Calculated properties

We ran r²SCAN+rVV10 on ReVS4 in No. 187 and found that its density of electronic states g(E) within roughly 0.2 eV on either side of the Fermi level is 0.892 states/eV per atom.